First-principles data

(001) Mg2Te3O8 surface in C2/c, terminated by O over Te by r2SCAN → direction-averaged surface stress (tensile positive) 0.0 N/m
(10-11) ErNi4B surface in P6/mmm, terminated by a half-occupied layer of Er over Ni by r2SCAN → direction-averaged surface stress (tensile positive) 1.7 N/m